* C18H38N4O7 (No. 5): r2SCAN+rVV10 N 2p orbital occupancy per atom 3.9, band center ε_2p − E_VBM of occupied N states -6.07 eV
* Y2FePdC (No. 123): r²SCAN max. atomic-sphere spin moment ms 1.97 μ_B